Calculated properties

When CdSnAsP [No. 24] is calculated with r2SCAN+rVV10, the specific isochoric heat capacity cv at T = 298 K is 0.275 kJ/(kg K).

We ran r2SCAN+rVV10 on BaAu₂GeSe₃S [No. 1] and found that its specific isochoric heat capacity cv at T = 298 K is 0.217 kJ/(kg K).

We ran r2SCAN on FeGa2S4 [I-42m] and found that its specific isochoric heat capacity cv at T = 298 K is 0.480 kJ/(kg K).

When SrSnSiO₅ [No. 15] is calculated with r2SCAN, the specific isochoric heat capacity cv at T = 298 K is 0.452 kJ/(kg K).

We ran r2SCAN+rVV10 on Cs2ThBr5Cl [I4mm] and found that its specific isochoric heat capacity cv at T = 298 K is 0.235 kJ/(kg K).

When Cs₃Fe₂F₉ [No. 194] is calculated with r2SCAN+U, the specific isochoric heat capacity cv at T = 298 K is 0.451 kJ/(kg K).

When KZnB3O6 [P-1] is calculated with r2SCAN, the specific isochoric heat capacity cv at T = 298 K is 0.698 kJ/(kg K).

When Li₂Ag₃PuO₆ [No. 12] is calculated with r2SCAN, the specific isochoric heat capacity cv at T = 298 K is 0.362 kJ/(kg K).

When SrZn2F6 [P-31m] is calculated with r2SCAN, the specific isochoric heat capacity cv at T = 298 K is 0.594 kJ/(kg K).

We ran r2SCAN on TlAgV₂O₆ [No. 15] and found that its specific isochoric heat capacity cv at T = 298 K is 0.380 kJ/(kg K).

We ran r2SCAN+rVV10 on RbBaPS₄ [No. 62] and found that its specific isochoric heat capacity cv at T = 298 K is 0.406 kJ/(kg K).

When KPrF₄ [No. 62] is calculated with r2SCAN, the specific isochoric heat capacity cv at T = 298 K is 0.523 kJ/(kg K).